ScZr2Cu [I4/mmm] by r²SCAN → ρλ along the worst axis 18.5 ×10⁻¹⁶ Ω m², spin polarization of the current 0.0 %